Simulation summary

hexagonal BeReN2 [P6_3/mmc] was studied in PBEsol, where its mean density of states in a window of roughly ±0.2 eV centred on E_F equals 0.508 states/eV per atom.

Within optB88-vdW, orthorhombic TaNbCrN3 [Imm2] is found to have a mean density of states in a window of roughly ±0.2 eV centred on E_F of 0.518 states/eV per atom, a spin polarisation of the electronic states near the Fermi level of 37.69 % and a highest spin moment of any atom of 2.491 μ_B.

Within PBEsol, rhombohedral SiSn [R3m] (under biaxial strain of -1.5% in the (0001) plane, other dimensions fixed) is found to have a mean density of states in a window of roughly ±0.2 eV centred on E_F of 0.148 states/eV per atom and a mean in-plane stress σ_∥ (positive = tensile) of -2.209 GPa.

monoclinic HfTi3Si4 [Pm] (under biaxial strain of +1% in the (001) plane, other dimensions fixed) was studied in PBEsol, where its mean density of states in a window of roughly ±0.2 eV centred on E_F equals 0.296 states/eV per atom, its strain-induced change in total energy equals 3.242 meV per atom and its mean in-plane stress σ_∥ (positive = tensile) equals 3.645 GPa.

tetragonal K2AuAlI6 [P4/mmm] (P = 6 GPa) was studied in WC, where its mean density of states in a window of roughly ±0.2 eV centred on E_F equals 0.089 states/eV per atom.

Within r²SCAN+rVV10, orthorhombic CuO (cupric oxide) [Cmce] (under biaxial strain of +2.4% in the (001) plane, other dimensions fixed) is found to have a mean density of states in a window of roughly ±0.2 eV centred on E_F of 0.664 states/eV per atom.

trigonal WMoN2 [P3m1] (ε_[0001] = +1.5%, uniaxial) was studied in PBE, where its mean density of states in a window of roughly ±0.2 eV centred on E_F equals 0.683 states/eV per atom, its strain-induced change in total energy equals 3.486 meV per atom and its stress along the uniaxial loading direction (positive for tension) equals 6.552 GPa.

Within PBE, L12 PtNi3 (at the lattice parameters of MnNi3) is found to have a mean density of states in a window of roughly ±0.2 eV centred on E_F of 1.572 states/eV per atom, a mean magnitude of the group velocity on the Fermi surface of 2.603 10⁵ m/s, a spin polarisation of the electronic states near the Fermi level of -59.04 % and a highest spin moment of any atom of 0.661 μ_B.

Within PBE, tetragonal NaBiTe2 [P4/mmm] is found to have a mean density of states in a window of roughly ±0.2 eV centred on E_F of 0.231 states/eV per atom.

Within LDA, hexagonal SrPd5 [P6/mmm] is found to have a mean density of states in a window of roughly ±0.2 eV centred on E_F of 0.861 states/eV per atom.

TaSnTe4 [P-6m2] was studied in rev-vdW-DF2, where its mean density of states in a window of roughly ±0.2 eV centred on E_F equals 0.840 states/eV per atom.

Within LDA, cubic Ba2OsAlO6 [Fm-3m] (remark: not the ground state) is found to have a mean density of states in a window of roughly ±0.2 eV centred on E_F of 0.633 states/eV per atom, a spin polarisation of the electronic states near the Fermi level of 1.19 % and a highest spin moment of any atom of 0.629 μ_B.

Within LDA, monoclinic MoCrGe2S2 [P2/m] (remark: not the ground state) is found to have a mean density of states in a window of roughly ±0.2 eV centred on E_F of 0.678 states/eV per atom, a spin polarisation of the electronic states near the Fermi level of 24.21 % and a highest spin moment of any atom of 0.797 μ_B.

Within PBEsol, monoclinic Pd4SiGe3 [Pm] is found to have a mean density of states in a window of roughly ±0.2 eV centred on E_F of 0.246 states/eV per atom.

trigonal AlVC2 [P3m1] (+1% equibiaxial strain in (0001)) was studied in TPSS, where its mean density of states in a window of roughly ±0.2 eV centred on E_F equals 0.224 states/eV per atom.

hexagonal TaMoSe4 [P-6m2] was studied in PBE, where its mean density of states in a window of roughly ±0.2 eV centred on E_F equals 0.427 states/eV per atom.